{"compound": "Os6Yb4O19", "space_group": "I23, #197", "method": "r²SCAN", "enthalpy of formation [eV/atom]": -1.90}